Computed values

Calculations on NaLaRu2O6 (P4/mmm) with r2SCAN yield a density of states within about 0.2 eV of the Fermi level of 0.274 states/eV per atom and a spin polarisation near the Fermi level of -48.44 %.